We ran DFT (r2SCAN) on the H-doped Σ7 (321)[-111] symmetric tilt grain boundary of bcc W (interstitial occupancy, solute areal density of 2.66×10¹⁴ cm⁻²) and found that its shortest H-W contact is 1.91 Å, its Bader charge on the hydrogen solute is -0.49 e and its dilation normal to the GB plane relative to the clean GB is 0.04 Å.